NiGeSe3 in C2/m, temp. 600 K by r²SCAN+rVV10 => wavenumber below which modes carry 50% of the heat in a polycrystal with 100 nm grains 66 cm-1, wavenumber below which modes carry 90% of the heat in a polycrystal with 100 nm grains 124 cm-1
Sr2Cu3O4Br2 in I4/mmm, temp. 300 K by r²SCAN => wavenumber below which modes carry 50% of the heat in a polycrystal with 100 nm grains 85 cm-1, wavenumber below which modes carry 90% of the heat in a polycrystal with 100 nm grains 287 cm-1
spinel CaY2S4, temp. 300 K by r²SCAN+rVV10 => wavenumber below which modes carry 50% of the heat in a polycrystal with 100 nm grains 58 cm-1, wavenumber below which modes carry 90% of the heat in a polycrystal with 100 nm grains 170 cm-1
promethium oxide in Ia-3, temp. 600 K by r²SCAN => wavenumber below which modes carry 50% of the heat in a polycrystal with 100 nm grains 56 cm-1, wavenumber below which modes carry 90% of the heat in a polycrystal with 100 nm grains 135 cm-1